First-principles data

| Compound | Space group | System | Functional | Result |
|---|---|---|---|---|
| Ni2Zn2Ge | P-3m1 | - | PBEsol | elastic stiffness constant C$_{33}$ 238.3 GPa; elastic stiffness constant C$_{44}$ 56.43 GPa; Poisson's ratio (Hill) 0.313; longitudinal acoustic velocity (polycrystalline average) 5.261 km s⁻¹; transverse elastic wave velocity in the polycrystal 2.746 km s⁻¹; θ$_{D}$^el 385.9 K |
| C$_{3}$Hf$_{2}$SZr$_{2}$ | Cmmm | 1/1 superlattice | r2SCAN | cell volume per atom 14 A^3/atom |
| ordered SnBiTe$_{1.5}$Se$_{1.5}$ | P$\bar{1}$ | 2/2 superlattice | rev-vdW-DF2 | N(E) within ~0.4 eV of E$_{F}$ 0.406 states/eV per atom |
| A15 Cr$_{3}$Ge | - | - | r2SCAN | cell volume per atom 12 A^3/atom |